DFT results

Compound & Symmetry & System & Functional & Remark & Result \\
\hline
triclinic Al2 Au8 Mg1 & P-1, triclinic & Hg_Al center, 1 in 6 & DFT (r2SCAN) & - & density of states within about 0.4 eV of the Fermi level 0.242 states/eV per atom \\
hexagonal Hf6 In2 Pt1 & P-62m, hexagonal & V_Hf[0] center (14-fold site), 27-atom cell & HISS & - & density of states within about 0.4 eV of the Fermi level 0.588 states/eV per atom \\
WC-type ZrTe & - & Na_Zr center, 6.25% Na & DFT-PBEsol & - & density of states within about 0.4 eV of the Fermi level 0.457 states/eV per atom \\
ZrMoSi & Pnma & W substituting for Mo, 25% W & DFT (r2SCAN) & - & density of states within about 0.4 eV of the Fermi level 0.422 states/eV per atom \\
CuAg4Au3Al & Cm & - & DFT (LDA) & - & density of states within about 0.4 eV of the Fermi level 0.283 states/eV per atom \\
tetragonal Ni2 Pd9 Te1 & P4/mmm, tetragonal & Te_Pd[0] center (site 4 of 4), 24-atom cell & mBEEF & doubtful: the cells may be in different spin or electronic states, so their differences needn't come from the stated change & density of states within about 0.4 eV of the Fermi level 0.780 states/eV per atom; spin polarisation near the Fermi level -27.41 %; net spin moment of the cell 6.559 μB; largest spin moment on one atom 1.251 μB \\
rhombohedral Eu2 Ir1 Pt3 & R-3m, rhombohedral & - & DFT-PBEsol & - & density of states within about 0.4 eV of the Fermi level 2.652 states/eV per atom; spin polarisation near the Fermi level 80.38 %; largest spin moment on one atom 6.487 μB; energy of mixing from EuPt2 and EuIr2 in the Fd-3m structure 10.88 meV/atom \\
tetragonal Al3 Mo1 Sc4 & I4/mmm, tetragonal & Ti_Sc center, 12.5% Ti & HSE03 & doubtful: the average over energy may be far from the value at the Fermi level itself, and can even change the other way & density of states within about 0.4 eV of the Fermi level 0.373 states/eV per atom \\
HfCrAl4 & Pmma & Sc substituting for Hf, 25% Sc & DFT-PBEsol & - & density of states within about 0.4 eV of the Fermi level 0.581 states/eV per atom; spin polarisation near the Fermi level -7.88 %; net spin moment of the cell 4.627 μB; largest spin moment on one atom 1.291 μB \\
trigonal Pt2 S3 Se3 Ta1 & P3m1, trigonal & S_Se[0] center (site 2 of 3), 36-atom cell & HSEsol & - & density of states within about 0.4 eV of the Fermi level 0.176 states/eV per atom \\
monoclinic Ga1 Mg3 Zn8 & Cm, monoclinic & V_Mg[0] center (next to 3 Ga, 1 Mg and 12 Zn), 36-atom cell & HSE12 & - & density of states within about 0.4 eV of the Fermi level 0.236 states/eV per atom \\
tetragonal Ga1 Pd4 Y5 & P4/mmm, tetragonal & V_Ga[0] center, 40-atom cell & DFT (r2SCAN) & - & density of states within about 0.4 eV of the Fermi level 0.591 states/eV per atom \\
Pd2GeSi & P4mm & - & r2SCAN+D3(BJ) & - & density of states within about 0.4 eV of the Fermi level 0.255 states/eV per atom \\
hexagonal Al9 Ba1 Fe2 & P6/mmm, hexagonal & Mn_Fe center, 1 in 4 & DFT (LDA) & - & density of states within about 0.4 eV of the Fermi level 0.623 states/eV per atom; net spin moment of the cell 0.000 μB; largest spin moment on one atom 0.000 μB \\
trigonal O8 U3 & P-31m, trigonal & - & DFT (r2SCAN) & doubtful & density of states within about 0.4 eV of the Fermi level 0.477 states/eV per atom; spin polarisation near the Fermi level 89.31 % \\
fluorite-type PtIn2 & - & Cd_Pt center, 1 in 8 & DFT (r2SCAN) & - & density of states within about 0.4 eV of the Fermi level 0.387 states/eV per atom \\
hexagonal Si3 Ti5 & P6_3/mcm, hexagonal & In_Ti center (15-fold site), 1 in 20 & HISS & - & density of states within about 0.4 eV of the Fermi level 0.382 states/eV per atom \\
monoclinic As6 Mo3 Nb1 & Cm, monoclinic & Nb_As[0] center (site 6 of 6), 30-atom cell & HISS & - & density of states within about 0.4 eV of the Fermi level 0.330 states/eV per atom \\
orthorhombic Co2 Ni5 Pd1 & Pbam, orthorhombic & V_Pd[0] center, 32-atom cell & BEEF-vdW & - & density of states within about 0.4 eV of the Fermi level 1.389 states/eV per atom; spin polarisation near the Fermi level -76.25 %; net spin moment of the cell 28.09 μB; largest spin moment on one atom 1.795 μB \\
alpha-Sr2VO4 & - & Co_V center, 1 in 5 & r2SCAN+rVV10 & doubtful: the run may have ended in a false, metastable or unconverged electronic or spin state & density of states within about 0.4 eV of the Fermi level 0.245 states/eV per atom; spin polarisation near the Fermi level 32.62 %; net spin moment of the cell 5.914 μB; largest spin moment on one atom 2.809 μB \\
Ti3Co4Cu & R-3m & neutral Cu-on-Ti antisite (8-fold site), 32-atom cell & hybrid DFT (HSE06) & - & density of states within about 0.4 eV of the Fermi level 0.283 states/eV per atom \\
Ta2NbW2Mo & I4mm & - & N12 & - & density of states within about 0.4 eV of the Fermi level 0.758 states/eV per atom; energy of mixing from Ta3W2Mo and Nb3W2Mo in the P4/mmm structure -0.176 meV/atom \\
monoclinic Co1 Fe2 Ni2 Pd2 & Pm, monoclinic & - & DFT (LDA) & - & density of states within about 0.4 eV of the Fermi level 1.175 states/eV per atom; spin polarisation near the Fermi level -54.93 %; largest spin moment on one atom 2.704 μB \\
Ti5Ru8Al3 & P2/m & Cd substituting for Al (site 2 of 2), 1 in 6 & r2SCAN+SOC & - & density of states within about 0.4 eV of the Fermi level 0.452 states/eV per atom \\
TiCo6Al & P4/mmm & - & DFT-PBEsol & - & density of states within about 0.4 eV of the Fermi level 1.315 states/eV per atom; spin polarisation near the Fermi level -56.16 %; largest spin moment on one atom 1.377 μB \\
orthorhombic Al1 Ga1 Mn1 & Amm2, orthorhombic & - & SOGGA & - & density of states within about 0.4 eV of the Fermi level 0.563 states/eV per atom; spin polarisation near the Fermi level 0.07 %; largest spin moment on one atom 1.392 μB \\
triclinic Ag4 Al7 Ca3 & P-1, triclinic & V_Ca[0] center (17-fold site), 28-atom cell & hybrid DFT (HSE06) & - & density of states within about 0.4 eV of the Fermi level 0.301 states/eV per atom \\
Ti2RhPtCu2Al2 & P-4m2 & - & DFT (LDA) & - & density of states within about 0.4 eV of the Fermi level 0.574 states/eV per atom \\
tetragonal Ag1 Ca2 Cu3 Sn4 & P-4m2, tetragonal & Cu_Sn[0] center (site 1 of 3), 30-atom cell & rev-vdW-DF2 & - & density of states within about 0.4 eV of the Fermi level 0.416 states/eV per atom \\
cubic Pt1 Ti3 & Pm-3n, cubic & Zn_Pt center, 1 in 8 & DFT-PBEsol & - & density of states within about 0.4 eV of the Fermi level 1.196 states/eV per atom \\
orthorhombic Ge4 Ni4 Pd3 & Imm2, orthorhombic & Sb_Ge center (9-fold site), 1 in 12 & HSE03 & - & density of states within about 0.4 eV of the Fermi level 0.315 states/eV per atom \\
tetragonal In3 S4 & I4_1/amd, tetragonal & Pb_In center (6-fold site), 1 in 12 & hybrid DFT (HSE06) & - & density of states within about 0.4 eV of the Fermi level 0.220 states/eV per atom \\